Computed values

Q: What does r2SCAN with HSE06 band edges give for V2C on 6H-SiC(0001) (remark: this method failed its lab check)?
A: The Schottky barrier Φ_n is 1.06 eV and the Schottky barrier Φ_p is 1.84 eV.

Q: What does r2SCAN with HSE06 band edges give for PtGe2 on InAs(110) (remark: this method failed a lab check: a barrier's change between two contacts on one III–V crystal; this method failed a lab check: a barrier's change between two nitrides or other such compounds on Si or Ge)?
A: The Schottky barrier Φ_n is -0.24 eV and the Schottky barrier Φ_p is 0.49 eV.

Task: estimate the r2SCAN+rVV10 with HSE06 band edges result for a TaSb2(10-1)/cubic ZrO2(111) stack (remark: this method failed a lab check: a barrier's change between two metals on one substrate).
Answer: Schottky barrier Φ_n 1.38 eV and Schottky barrier Φ_p 3.62 eV

Task: estimate the r2SCAN with HSE06 band edges result for the 3C-SiC(100)–Hf2Ni interface (remark: this method failed its lab check).
Answer: Schottky barrier Φ_n 0.50 eV and Schottky barrier Φ_p 1.72 eV

Q: What does r2SCAN+rVV10 with HSE06 band edges give for a MgPd(110)/SiGe(110) stack (remark: this method failed a lab check: a barrier's change between two metals on one substrate)?
A: The Schottky barrier Φ_n is 0.76 eV and the Schottky barrier Φ_p is 0.25 eV.

Q: What does r2SCAN with hybrid band edges give for amorphous Al0.8Lu0.2O1.5 on 4H-SiC (remark: a learned potential made the glass; this method failed a lab check: barrier for electrons)?
A: The electron tunneling barrier is 1.073 eV.

Q: What does r2SCAN with hybrid band edges give for a-Ta2Ti2O9/MoS2 monolayer (remark: a learned potential made the glass; this method failed its lab check)?
A: The electron tunneling barrier is 0.649 eV and the hole tunneling barrier is 2.414 eV.

Task: estimate the r2SCAN with HSE06 band edges result for the O-terminated diamond(100)–Hf interface (remark: this method failed its lab check).
Answer: Schottky barrier Φ_n 2.93 eV and Schottky barrier Φ_p 2.37 eV

Q: What does r2SCAN+rVV10 with HSE06 band edges give for a Pd13Te3(110)/KPrS2(10-14) stack (remark: this method failed a lab check: a barrier's change between two metals on one substrate; 4f levels left out)?
A: The Schottky barrier Φ_n is 1.08 eV and the Schottky barrier Φ_p is 2.00 eV.

Q: What does r2SCAN with HSE06 band edges give for the Si(110)–C49-TiSi2 interface, with interfacial Zr (remark: this method failed its lab check)?
A: The Schottky barrier Φ_n is 0.40 eV and the Schottky barrier Φ_p is 0.72 eV.

Task: estimate the r2SCAN+rVV10 with HSE06 band edges result for a MnPt(001)/BaSrTi2O6(110) [perovskite (100)] stack (remark: this method failed a lab check: a barrier's change between two metals on one substrate).
Answer: Schottky barrier Φ_n 0.20 eV and Schottky barrier Φ_p 3.11 eV

Q: What does r2SCAN give for Se_Si at the NiSi2(001)/Si(001) interface (incorporated dose: 1.69x10^14 at/cm2) (remark: a lone dopant may differ; an idealized interface; this method failed its lab check)?
A: The Schottky barrier height for electrons is 0.19 eV and the hole barrier height is 0.59 eV.

Q: What does r2SCAN with HSE06 band edges give for Ni3Si on Si(001), with segregated Zn (remark: this method failed its lab check)?
A: The Schottky barrier Φ_n is 0.59 eV and the Schottky barrier Φ_p is 0.52 eV.

Task: estimate the r2SCAN with HSE06 band edges result for the β-Ga2O3(100)–YS interface (remark: this method failed its lab check).
Answer: Schottky barrier Φ_n 0.06 eV and Schottky barrier Φ_p 4.13 eV

Q: What does r2SCAN+rVV10 with HSE06 band edges give for a TbZn(110)/SrY2O4(001) stack (remark: this method failed a lab check: a barrier's change between two metals on one substrate; 4f levels left out)?
A: The Schottky barrier Φ_n is 0.31 eV and the Schottky barrier Φ_p is 4.99 eV.

Q: What does r2SCAN with HSE06 band edges give for the InP(110)–ZrN interface (remark: this method failed a lab check: a barrier's change between two contacts on one III–V crystal; this method failed a lab check: a barrier's change between two nitrides or other such compounds on Si or Ge)?
A: The Schottky barrier Φ_n is 0.27 eV and the Schottky barrier Φ_p is 1.07 eV.

Q: What does r2SCAN+rVV10 with HSE06 band edges give for TiN(001) on an AlF3(10−10) substrate?
A: The Schottky barrier Φ_n is 2.43 eV.

Task: estimate the r2SCAN+rVV10 with HSE06 band edges result for P-6m2 WN(0001) on P31c Si3N4(10-10) (remark: this method failed a lab check: a barrier's change between two metals on one substrate).
Answer: Schottky barrier Φ_n 3.72 eV and Schottky barrier Φ_p 2.43 eV

Task: estimate the r2SCAN with HSE06 band edges result for the 4H-SiC(0001)–YGe interface (remark: this method failed its lab check).
Answer: Schottky barrier Φ_n 1.25 eV and Schottky barrier Φ_p 1.88 eV

Task: estimate the r2SCAN+rVV10 with HSE06 band edges result for an AuSn4(010)/InGaSb2(100) [zincblende (110)] stack (remark: this method failed a lab check: a barrier's change between two metals on one substrate).
Answer: Schottky barrier Φ_n 0.12 eV and Schottky barrier Φ_p 0.00 eV

Task: estimate the r2SCAN with HSE06 band edges result for the CdSe(0001)–Tb interface (remark: this method failed a lab check: a barrier's change between two contacts on one III–V crystal; this method failed a lab check: a barrier's change between two nitrides or other such compounds on Si or Ge; 4f levels left out).
Answer: Schottky barrier Φ_n -0.55 eV and Schottky barrier Φ_p 1.96 eV

Q: What does r2SCAN with HSE06 band edges give for ScPt on ZnTe(001) (remark: this method failed its lab check)?
A: The Schottky barrier Φ_n is 0.75 eV and the Schottky barrier Φ_p is 1.20 eV.

Q: What does r2SCAN+rVV10 with HSE06 band edges give for a Ni3Si(111)/hexagonal MoTe2(0001) stack (remark: this method failed a lab check: a barrier's change between two metals on one substrate)?
A: The Schottky barrier Φ_n is 0.33 eV and the Schottky barrier Φ_p is 0.88 eV.

Task: estimate the r2SCAN with hybrid band edges result for a-Ga0.6Zr0.4O1.7/Si3Ge (remark: a learned potential made the glass; this method failed its lab check).
Answer: electron tunneling barrier 0.639 eV and hole tunneling barrier 3.735 eV

Q: What does r2SCAN+rVV10 with HSE06 band edges give for a ScTe(10-10)/Ag2BaSnSe4(010) stack (remark: this method failed a lab check: a barrier's change between two metals on one substrate)?
A: The Schottky barrier Φ_n is 0.00 eV and the Schottky barrier Φ_p is 0.87 eV.

Task: estimate the r2SCAN+rVV10 with HSE06 band edges result for Os(0001) on SiO2(001) (α-cristobalite structure).
Answer: Schottky barrier Φ_n 3.59 eV

Task: estimate the r2SCAN+rVV10 with HSE06 band edges result for a Pt2Si(101)/Ge(111) stack (remark: this method failed a lab check: a barrier's change between two metals on one substrate).
Answer: Schottky barrier Φ_n 0.87 eV and Schottky barrier Φ_p -0.20 eV

Task: estimate the r2SCAN with HSE06 band edges result for the O-terminated diamond(100)–NbIr interface (remark: this method failed its lab check).
Answer: Schottky barrier Φ_n 3.16 eV and Schottky barrier Φ_p 2.13 eV

Task: estimate the r2SCAN+rVV10 with HSE06 band edges result for Co(0001) on a GaN(10−10) substrate.
Answer: Schottky barrier Φ_n 1.35 eV

Q: What does r2SCAN give for the interface of NiSi(212) on Si(001) (remark: an idealized interface; this method failed its lab check)?
A: The Schottky barrier height for electrons is 0.57 eV and the hole barrier height is 0.21 eV.

Task: estimate the r2SCAN+rVV10 with HSE06 band edges result for the NiAl(110)/SnSe2 monolayer contact (remark: the sheet didn't stay whole; this method failed a lab check: a barrier's change between two contacts, against spectra).
Answer: Schottky barrier Φ_n 0.382 eV and Schottky barrier Φ_p 1.053 eV

Task: estimate the r2SCAN+rVV10 with HSE06 band edges result for a Cr3C2(001)/AlSb(100) stack (remark: this method failed a lab check: a barrier's change between two metals on one substrate).
Answer: Schottky barrier Φ_n 0.79 eV and Schottky barrier Φ_p 0.77 eV